We ran r2SCAN on Mo3 Nb2 W3 (R-3m) (1 + 1 superlattice) and found that its crystallographic density Dx is 13.09 g/cc, its average nearest-neighbor distance is 2.763 Å, its lattice parameter a is 9.028 Å, its unit-cell parameter c is 5.526 Å, its mean bond length at the Mo site for 8-fold coordination is 2.764 Å and its mean bond length at the W site for 8-fold coordination is 2.764 Å.

When a sheet of Sb2SeTe2 (two layers, turned 180°, Se over a deeper Te) is calculated with PBEsol (remark: doubtful), the VBM depth below vacuum is 4.47 eV.

We ran PBEsol on Al2 La1 O6 Sc1 (P4/mmm) (1 + 1 superlattice) and found that its me* is 0.74 m0.

When a freestanding sheet of Ga1 In1 Se1 Te1 (two layers, parallel, Se over Te) is calculated with PBE+D3(BJ) (remark: doubtful), the electron affinity (EA) is 3.71 eV.

We ran r2SCAN on Br1 Cl1 Cs1 I1 Sn1 (P4/mmm) (2 + 2 superlattice) and found that its harmonic mean of the directional hole effective masses is 0.048 m0.

We ran PET-OMAD-S (machine-learned potential) on As1 Ga1 In1 P1 (Pmm2) (1 + 1 superlattice) and found that its volume is 24.0 A^3/atom.

When a freestanding sheet of S2 Ta1 (two layers, parallel, S over Ta) is calculated with PBE+D3(BJ), the DOS within ~0.2 eV of EF is 0.735 states/eV per atom and the interlayer binding energy of the bilayer is 0.522 J m-2.

We ran PBEsol on Ga1 In1 N2 (Cm) and found that its mean bond length at the Ga site for 4-fold coordination is 1.981 Å.

When Co2NiPtSi4 (Pmm2) (1 + 1 superlattice) is calculated with LDA (remark: doubtful), the DOS within ~0.4 eV of EF is 0.448 states/eV per atom.

We ran r²SCAN+rVV10 on a sheet of WSe2 (two layers, parallel, Se over W) (remark: doubtful) and found that its VBM depth below vacuum is 5.19 eV.

We ran LDA on a freestanding sheet of Cd1 Se1 Si1 Te2 (two layers, turned 180°, Te over Se) (remark: doubtful) and found that its E_vac − EF is 4.84 eV.

When a sheet of MoSe2 (two layers, parallel, Se over Se) is calculated with r2SCAN, the electron affinity (EA) is 3.95 eV.

We ran LDA on Cl4 Zr1 (P2/c) (remark: doubtful: it includes the strain energy of another functional's geometry) and found that its E_form is -2.01 eV per atom. As measured, it has a formation enthalpy of -982 kJ/mol, or -2.036 eV/atom (298 K).

We ran PET-MAD-S 1.6 (machine-learned potential) on Bi1 Ga1 In1 Sb1 (P3m1) (3 + 3 superlattice) and found that its K0 is 41 GPa.

When Nb1 S1 Te1 (R3m) is calculated with r²SCAN+rVV10 (remark: doubtful: it includes the strain energy of another functional's geometry), the E_form is -0.87 eV per atom.

We ran PBEsol on Ge2 O8 Si1 Sn1 (P1) (1 + 1 superlattice) and found that its Hill shear modulus is 19.41 GPa, its VRH-averaged elastic modulus E is 39.94 GPa, its highest Γ-point phonon frequency of the simulation cell is 1023 cm^-1, its VRH Poisson's ratio is 0.029, its longitudinal sound velocity vl (polycrystalline) is 3.254 km/s and its isotropic aggregate VS is 2.267 km/s.